First-principles data

Task: estimate the r²SCAN+rVV10 result for SeTe3W2 in Imm2 (Imm2 order with 29% unlike pairs) (remark: doubtful: it includes the strain energy of another functional's geometry).
Answer: energy relative to the Imm2 ordering with 36% unlike pairs -2.875 meV/atom

Task: estimate the HSEsol result for Se3TeW2 in C2/m (remark: doubtful: it includes the strain energy of another functional's geometry).
Answer: energy relative to the Imm2 ordering with 36% unlike pairs 0.323 meV/atom